## MnNF (space group Pmn21), at 8 GPa
DFT-LDA results
total magnetic moment per atom: 0.00 Bohr magnetons per atom